First-principles data

[HSE12s] Fe3CoSi4 in R3 (remark: doubtful): V/N = 12.0 Å^3/atom